DFT results

Formula	System	Functional	Remark	Core-level C 1s binding energy (from the vacuum level of the adsorbate-free surface, calibrated to one measured line) [eV]
clean (0001) surface of β-Si₃N₄	C atom (in CH3; bonded to 3 H, and to Si of the surface) of reacted Pt(MeCp)Me3 (split into C9H15Pt (on N and Si) and H (on N)), surface coverage 0.67 nm⁻²	PBEsol ΔSCF on r2SCAN+rVV10 geometries	its lab check passed, but had no case like this; the surface is metastable, as it has a lower form; other products may be lower	290.03
(101) face of alpha-cristobalite SiO₂ carrying 4.9 hydroxyls per square nanometre as single silanols	C atom (in C12H14Y; bonded to H, 2 C and Y; one of 8 alike) of the adsorbed product of the step O-H* + Y(MeCp)3 → O-Y(MeCp)2* + MeCpH, surface coverage 0.61 nm⁻²	PBEsol ΔSCF on r2SCAN+rVV10 geometries	its lab check passed, but had no case like this; the product may have lower forms	289.23
hydroxylated m-HfO₂(-111) slab with 2.3 singly coordinated and 2.3 bridge-bonded OH groups per nm² of surface	C atom (in C8H20N2OTa; bonded to 3 H and C; C-C 1.53 Å; one of 3 alike) of the adsorbed product of the step O-Ta(NtBu)(NEt2)2* + H2O → O-Ta(NtBu)(NEt2)(OH)* + HNEt2 (earlier: Ta(NtBu)(NEt2)3 binds at O-H and loses NEt2 as HNEt2), surface coverage 0.76 nm⁻²	HSE06 ΔSCF on r2SCAN+rVV10 geometries	its lab check passed, but had no case like this; the product may have lower forms	289.54